[SG4] W4Mo4Cr in Fmmm, (010) surface plane, 4.7 Å thick layer: work function φ = 4.1 eV
[GGA-PBEsol] AuAgIn4 in P4/mmm, (101) surface plane, 3.8 Å thick layer (remark: doubtful): work function φ = 4.0 eV